When a Ga atom (bonded to 4 O; 3.72 Å from the defect) at an O vacancy (charge 0; the missing O was bonded to 2 In and 1 Ga; nearest metals In at 1.4 Å, Ga at 1.7 Å, In at 2.2 Å, Ga at 3.7 Å and Ga at 3.7 Å) in InGaZnO₄ with an amorphous structure is calculated with HSE06 on r²SCAN geometries (remark: such values missed their lab check; a learned potential made the glass), the C_Q (e²qQ/h) of ⁷¹Ga is 9.9 MHz.

When a Ga atom (bonded to 5 O at 1.93 to 1.99 Å) in amorphous In-Ga-Zn oxide (In:Ga:Zn = 1:1:2) (defect-free, quenched sample 6) is calculated with r²SCAN with semicore states (remark: such values missed their lab check; a learned potential made the glass), the C_Q (e²qQ/h) of ⁷¹Ga is 12.8 MHz.

When a Ga atom (bonded to 4 O; 3.75 Å from the defect) at interstitial H (charge -1; as a hydroxyl; nearest metals In at 2.4 Å, In at 2.7 Å, In at 2.7 Å, In at 2.8 Å and In at 3.0 Å) in amorphous In-Ga-O with In:Ga = 1:2 is calculated with DFT (r2SCAN) (remark: such values missed their lab check; a learned potential made the glass; it may ionize in a larger cell; metals trap two of the electrons, and in HSE06 such forms are almost never as stable as charge +1; includes a lasting rearrangement of the glass), the C_Q (e²qQ/h) of ⁷¹Ga is 14.6 MHz and the quadrupolar asymmetry parameter ηQ is 0.34.

We ran r²SCAN with semicore states on a Ga atom (bonded to 5 O at 1.88 to 2.05 Å) (the higher in coupling of 2 such) in amorphous Ga2O3 (defect-free, quenched sample 3) (remark: such values missed their lab check; a learned potential made the glass) and found that its C_Q (e²qQ/h) of ⁷¹Ga is 9.4 MHz.

When a Ga atom (with a share of the trapped electrons; neighbours O at 1.85, 1.86 and 1.90 Å; nearest metal Ga at 2.34 Å; 5.69 Å from the defect) at interstitial H (charge -1; as a hydroxyl; nearest metals Ga at 2.5 Å, In at 2.7 Å, In at 3.0 Å, In at 3.0 Å and In at 3.3 Å) in amorphous oxide with a metal composition of In:Ga:Zn = 3:1:1 is calculated with LAK on r²SCAN geometries (remark: such values missed their lab check; a learned potential made the glass; it may ionize in a larger cell; metals trap two of the electrons, and in HSE06 such forms are almost never as stable as charge +1; includes a lasting rearrangement of the glass; the sign means little, as η is near 1), the C_Q (e²qQ/h) of ⁷¹Ga is -11.0 MHz and the quadrupolar asymmetry parameter ηQ is 0.94.

We ran HSE06 on r²SCAN geometries on a Ga atom (bonded to 4 O; to 5 O without the defect; 2.52 Å from the defect) at interstitial H (charge +1; as a hydroxyl; nearest metals Ga at 2.5 Å, In at 2.7 Å, Ga at 2.8 Å, Zn at 2.8 Å and In at 2.9 Å) in amorphous oxide with a metal composition of In:Ga:Zn = 2:2:1 (remark: such values missed their lab check; a learned potential made the glass) and found that its C_Q (e²qQ/h) of ⁷¹Ga is 16.6 MHz.

We ran LAK on r²SCAN geometries on a Ga atom (bonded to 5 O; 2.60 Å from the defect) at interstitial H (charge +1; as a hydroxyl; nearest metals Ga at 2.5 Å, Ga at 2.6 Å, In at 2.9 Å, In at 3.3 Å and Zn at 3.5 Å) in amorphous oxide with a metal composition of In:Ga:Zn = 1:3:2 (remark: such values missed their lab check; a learned potential made the glass) and found that its C_Q (e²qQ/h) of ⁷¹Ga is 16.5 MHz.

When a Ga atom (neighbours O at 1.87, 1.88, 1.91 and 2.08 Å; H at 1.77 Å; nearest metal In at 3.11 Å; 1.77 Å from the defect) at interstitial H (charge -1; as H on metal; nearest metals Ga at 1.8 Å, In at 1.8 Å, Zn at 2.9 Å, In at 3.0 Å and In at 3.3 Å) in amorphous oxide with a metal composition of In:Ga:Zn = 3:1:2 is calculated with LAK on r²SCAN geometries (remark: such values missed their lab check; a learned potential made the glass; usually not the lowest form at this charge), the C_Q (e²qQ/h) of ⁷¹Ga is 18.9 MHz and the quadrupolar asymmetry parameter ηQ is 0.28.

When a Ga atom (bonded to 4 O at 1.79 to 1.87 Å) in amorphous In-Ga-Zn oxide (In:Ga:Zn = 1:3:6) (defect-free, quenched sample 2) is calculated with LAK on r²SCAN geometries (remark: such values missed their lab check; a learned potential made the glass), the C_Q (e²qQ/h) of ⁷¹Ga is -17.4 MHz.

We ran LAK on r²SCAN geometries on a Ga atom (bonded to 5 O; to 6 O without the defect; 2.05 Å from the defect) at an O vacancy holding one H (charge +1; as H on metal; the missing O was bonded to 3 In and 1 Ga; nearest metals Ga at 2.1 Å, In at 2.2 Å, In at 2.3 Å, In at 2.6 Å and Zn at 3.6 Å) in amorphous oxide with a metal composition of In:Ga:Zn = 3:2:1 (remark: such values missed their lab check; a learned potential made the glass) and found that its C_Q (e²qQ/h) of ⁷¹Ga is 11.3 MHz.

We ran LAK on r²SCAN geometries on a Ga atom (bonded to 5 O; 2.27 Å from the defect) at interstitial H (charge +1; as a hydroxyl; nearest metals Ga at 2.3 Å, Ga at 2.4 Å, Ga at 2.5 Å, In at 3.1 Å and In at 3.2 Å) in amorphous In-Ga-O with In:Ga = 1:5 (remark: such values missed their lab check; a learned potential made the glass) and found that its C_Q (e²qQ/h) of ⁷¹Ga is -27.6 MHz.

When a Ga atom (bonded to 5 O; 2.79 Å from the defect) at interstitial H (charge -1; as a hydroxyl; nearest metals Ga at 2.5 Å, In at 2.6 Å, Ga at 2.8 Å, In at 3.2 Å and In at 3.3 Å) in amorphous In-Ga-O with In:Ga = 1:1 is calculated with HSE06 on r²SCAN geometries (remark: such values missed their lab check; a learned potential made the glass; metals trap two of the electrons, and in HSE06 such forms are almost never as stable as charge +1), the C_Q (e²qQ/h) of ⁷¹Ga is 18.0 MHz.

When a Ga atom (bonded to 4 O at 1.82 to 1.93 Å) (the higher in coupling of 2 such) in amorphous Ga-Zn oxide (Ga:Zn = 2:1) (defect-free, quenched sample 2) is calculated with r²SCAN with semicore states (remark: such values missed their lab check; a learned potential made the glass), the C_Q (e²qQ/h) of ⁷¹Ga is 27.2 MHz.

When a Ga atom (bonded to 4 O; 3.19 Å from the defect) at interstitial H (charge -1; as H on metal; nearest metals Zn at 1.6 Å, Zn at 1.7 Å, Zn at 2.9 Å, Ga at 3.2 Å and In at 3.5 Å) in amorphous oxide with a metal composition of In:Ga:Zn = 1:1:4 is calculated with LAK on r²SCAN geometries (remark: such values missed their lab check; a learned potential made the glass; usually not the lowest form at this charge; includes a lasting rearrangement of the glass), the C_Q (e²qQ/h) of ⁷¹Ga is 19.5 MHz.

When a Ga atom (bonded to 5 O at 1.86 to 2.07 Å) in amorphous In-Ga-Zn oxide (In:Ga:Zn = 1:2:1) (defect-free, quenched sample 4) is calculated with LAK on r²SCAN geometries (remark: such values missed their lab check; a learned potential made the glass), the C_Q (e²qQ/h) of ⁷¹Ga is 9.3 MHz.

We ran r²SCAN with semicore states on a Ga atom (bonded to 4 O at 1.80 to 1.91 Å) in amorphous oxide with a metal composition of In:Ga:Zn = 2:1:1 (quenched structure 3, no defects) (remark: such values missed their lab check; a learned potential made the glass) and found that its C_Q (e²qQ/h) of ⁷¹Ga is 23.6 MHz.